r²SCAN+D4 predicts that C14 LaOs2 has a length of lattice vector a of 5.330 Å and a cell length c of 9.285 Å. When LaOs2 (P63/mmc) is measured, a = 5.419, c = 9.083 Å (MgZn2 type (C14)).
B3LYP predicts that orthorhombic chromium arsenide has a formation enthalpy of -0.35 eV/atom.